Simulation summary

crystal  symmetry  functional  result
CaLa2ZrSe6  Pnnm  r2SCAN meta-GGA  ρ_calc 5.49 g/cc; energy above the lowest-energy combination of other phases 48 meV per atom; atomisation energy per atom 5.16 eV per atom
Mn3NiH  P-4m2  r2SCAN meta-GGA  ρ_calc 6.87 g/cc; energy above the lowest-energy combination of other phases 71 meV per atom; atomisation energy per atom 3.40 eV per atom; density of states at the Fermi level 0.56 per eV per atom
Sr2AgF7  C2/c  r2SCAN meta-GGA  ρ_calc 4.77 g/cc; energy above the lowest-energy combination of other phases 1 meV per atom; atomisation energy per atom 4.30 eV per atom
Pd5Si2F2  P1  r2SCAN meta-GGA  ρ_calc 7.23 g/cc; energy above the lowest-energy combination of other phases 230 meV per atom; atomisation energy per atom 4.63 eV per atom; density of states at the Fermi level 0.26 per eV per atom
Nb₂Zn₂Se₅  Pca2₁  r2SCAN+rVV10  ρ_calc 5.91 g/cc; energy above the lowest-energy combination of other phases 80 meV per atom; atomisation energy per atom 4.25 eV per atom; density of states at the Fermi level 0.20 per eV per atom
TlKGe₂Te₃  P2₁3  r2SCAN+rVV10  ρ_calc 5.59 g/cc; energy above the lowest-energy combination of other phases 100 meV per atom; atomisation energy per atom 3.02 eV per atom
ZrNbAl  P63/mmc  r2SCAN meta-GGA  ρ_calc 6.23 g/cc; energy above the lowest-energy combination of other phases 37 meV per atom; atomisation energy per atom 5.59 eV per atom; density of states at the Fermi level 0.41 per eV per atom
Bi₃Mn₄O₁₄  P1  r2SCAN+U  ρ_calc 6.28 g/cc